DFT results

BaMg4Si3 [P4/mmm] was studied in r2SCAN, where its mass density equals 2.90 g/cm³, its E_hull (compound itself excluded from the hull) equals -11 meV/atom, its cohesion energy equals 3.20 eV atom⁻¹ and its Fermi-level density of states equals 0.11 per eV per atom. Li₄Pd₃Ga [R-3m, #166] was studied in r2SCAN, where its net magnetic moment μ equals 0.00 Bohr magnetons per atom. chalcopyrite zinc tin phosphide (without spin polarization) was studied in r2SCAN, where its mass density equals 4.52 g/cm³ and its cohesion energy equals 3.15 eV atom⁻¹. Experimentally, ZnSnP2 (chalcopyrite, I-42d) has a density of 4.52 g/cm³ (298 K, X-ray). Zn₅SeS₄ [I-4m2, #119] was studied in r²SCAN+rVV10, where its volume equals 19.9 Å³ per atom. Within r²SCAN+rVV10, the (201) surface of Hf4C3O [Cmmm] is found to have a surface energy of 2.04 J/m^2. Within r2SCAN, interstitial Cl in Zr₄N₅ [C2/m, #12] is found to have an interstitial chlorine binding energy of -0.46 eV, a ΔV on adding one Cl atom of 10.8 Å^3 and a M_tot(host cell + one Cl atom) − M_tot(host cell) of 0.00 μB. Within r2SCAN, interstitial F in Hf7As4 [C2/m] is found to have an interstitial fluorine binding energy of 3.45 eV, a ΔV on adding one F atom of 9.5 Å^3 and a M_tot(host cell + one F atom) − M_tot(host cell) of -3.57 μB. A (001)-oriented surface of Sr₂Pt₇AlAs₃ [I-4m2, #119] was studied in the study of adsorption in HSE06+D4 (starting from r²SCAN's structures), where its E_ads of CO (HSE06+D4) equals -1.725 eV. spinel mercury chromium sulfide was studied in r2SCAN, where its formation energy per atom equals -0.85 eV atom⁻¹. Y₄AsTe₃ [Cmmm, #65] was studied in r2SCAN, where its bulk modulus B equals 66 GPa. Within r2SCAN, Zr₃Nb₆C₈ [P-31m, #162] is found to have a formation energy per atom of -0.83 eV atom⁻¹. Within r2SCAN, Ru₂BeGe [Fm-3m, #225] is found to have a bulk modulus B of 248 GPa. Within r²SCAN+rVV10, Ba₃BiAs₄ [Immm, #71] is found to have a net magnetic moment μ of 0.00 Bohr magnetons per atom. Within r2SCAN, Ba₂SrB₁₈ [P4/mmm, #123] is found to have a net magnetic moment μ of 0.00 Bohr magnetons per atom. Within r2SCAN, ErNi₆Ge₄ [P-6m2, #187] is found to have a minimum anti-site pair energy of 1.80 eV. A dilute Sn solute in MoRu3 [P-6m2] was studied in r2SCAN, where its solution energy of Sn relative to its pure element equals 0.17 eV, its solution energy of Sn at the solubility limit equals 0.39 eV and its misfit volume of Sn equals 5.9 Å^3.